Computed values

At the rMS-RPBEl level, Ni₂ZrSi₂ in #139 ((100) biaxial strain, ε = +1%) shows a theoretical band gap of 0.00 eV.
At the SCAN+rVV10 level, ordered Mg₀.₂₅Cd₀.₇₅S₀.₅Te₀.₂₅Se₀.₂₅ in #6 (at the lattice parameters of MgZn₃S₂TeSe) shows a theoretical band gap of 1.32 eV.
According to rev-vdW-DF2, TaMo₂VSe₈ in #156 (-1.5% uniaxial deformation along [112̄0]) has a theoretical band gap of 0.00 eV.
At the M11 level, Cu₂SiSe₃ in #14 ((001) biaxial strain, ε = -1.5%) (remark: doubtful: the k-points may have missed a band edge, or a crossing of bands) shows a theoretical band gap of 6.61 eV.
At the SCAN+rVV10 level, Ga3AlPAs3 in P3m1 (-1% biaxial strain in the (10-10) plane) shows a theoretical band gap of 1.05 eV.
According to PBEsol, ordered AgAlS₀.₅Te₁.₅ in #1 has a theoretical band gap of 1.10 eV.
According to AM05, MnPt2Ga in Fm-3m has a theoretical band gap of 0.00 eV.
At the PBEsol level, ordered Cd₀.₆Hg₀.₄Se₀.₈Te₀.₂ in #44 shows a theoretical band gap of 0.00 eV.